compound; symmetry; case; functional; remark; result
2H-MoS2; -; vacancy-oxygen pair (V_Mo–O_S), 2H polytype, at the measured lattice, charge -2, C1 symmetry, atom: the defect's O, with 2 Mo as neighbours; DFT-r2SCAN; the structure may be metastable in r2SCAN; "maximum eigenvalue of the atom's 3×3 on-site Hessian block (all other atoms frozen) 19.6 eV/Å²; intermediate principal value of the onsite force-constant tensor Φ_ii (all other atoms clamped) 11.7 eV/Å²; self-force constant along the softest principal axis with the rest of the lattice frozen 5.88 eV/Å²"
sinoite (Si2N2O); -; vacancy-fluorine pair (V_Si–F_O), charge -2, C1 symmetry, atom: the defect's F, with 1 Si as neighbours; DFT-r2SCAN; -; "maximum eigenvalue of the atom's 3×3 on-site Hessian block (all other atoms frozen) 36.3 eV/Å²; intermediate principal value of the onsite force-constant tensor Φ_ii (all other atoms clamped) 3.73 eV/Å²; self-force constant along the softest principal axis with the rest of the lattice frozen 2.71 eV/Å²"
alpha-SnO; P4/nmm; hydrogen-potassium pair (H_i–K_Sn), charge 0, C1 but nearly Cs symmetry, atom: the defect's H, with 1 O as neighbours; DFT-r2SCAN; the structure may be metastable in r2SCAN; "maximum eigenvalue of the atom's 3×3 on-site Hessian block (all other atoms frozen) 39.9 eV/Å²; intermediate principal value of the onsite force-constant tensor Φ_ii (all other atoms clamped) 3.89 eV/Å²; self-force constant along the softest principal axis with the rest of the lattice frozen 2.19 eV/Å²; E_ZP(H) − E_ZP(D) in the harmonic approximation 90 meV"
gallium arsenide (GaAs); -; oxygen-boron pair (O_As–B_Ga), charge +1, Cs symmetry, atom: the defect's B, with 1 O and 2 As as neighbours; DFT-r2SCAN; the structure may be metastable in r2SCAN; "maximum eigenvalue of the atom's 3×3 on-site Hessian block (all other atoms frozen) 42.9 eV/Å²; intermediate principal value of the onsite force-constant tensor Φ_ii (all other atoms clamped) 9.89 eV/Å²; self-force constant along the softest principal axis with the rest of the lattice frozen 5.34 eV/Å²"
4H-SiC; -; pair made of a vanadium atom occupying a silicon lattice site and a silicon-on-carbon antisite defect, 4H polytype, charge 0, Cs but nearly C3v symmetry, atom: the defect's Si, with 3 Si and 1 V as neighbours; DFT-r2SCAN; -; "maximum eigenvalue of the atom's 3×3 on-site Hessian block (all other atoms frozen) 23.4 eV/Å²; intermediate principal value of the onsite force-constant tensor Φ_ii (all other atoms clamped) 22.5 eV/Å²; self-force constant along the softest principal axis with the rest of the lattice frozen 22.2 eV/Å²"
gallium phosphide (GaP); -; oxygen-magnesium pair (O_P–Mg_Ga), charge 0, C3v symmetry, atom: the defect's Mg, with 1 O and 3 P as neighbours; DFT-r2SCAN; the cell may be too small; "maximum eigenvalue of the atom's 3×3 on-site Hessian block (all other atoms frozen) 7.48 eV/Å²; intermediate principal value of the onsite force-constant tensor Φ_ii (all other atoms clamped) 6.69 eV/Å²; self-force constant along the softest principal axis with the rest of the lattice frozen 6.68 eV/Å²"
Ge; -; fluorine-nitrogen pair (F_i–N_Ge), at the measured lattice, charge 0, C1 but nearly Cs symmetry, atom: the defect's F, with 1 Ge as neighbours; DFT-r2SCAN; the structure may be metastable in r2SCAN; "maximum eigenvalue of the atom's 3×3 on-site Hessian block (all other atoms frozen) 22.1 eV/Å²; intermediate principal value of the onsite force-constant tensor Φ_ii (all other atoms clamped) 0.89 eV/Å²; self-force constant along the softest principal axis with the rest of the lattice frozen 0.51 eV/Å²"
aluminum arsenide (AlAs); -; hydrogen-carbon pair (H_i–C_As), charge 0, C3v symmetry, atom: the defect's C, with 1 H and 3 Al as neighbours; DFT-r2SCAN; -; "maximum eigenvalue of the atom's 3×3 on-site Hessian block (all other atoms frozen) 29.5 eV/Å²; intermediate principal value of the onsite force-constant tensor Φ_ii (all other atoms clamped) 15.7 eV/Å²; self-force constant along the softest principal axis with the rest of the lattice frozen 15.7 eV/Å²"